DFT results

With r2SCAN meta-GGA, we obtain for TiNiAs (Pnma) an elastic constant (C11) of 272 GPa, an elastic constant (C12) of 133 GPa, an elastic constant (C13) of 106 GPa, an elastic constant (C22) of 266 GPa, an elastic constant (C23) of 147 GPa and an elastic constant (C33) of 286 GPa.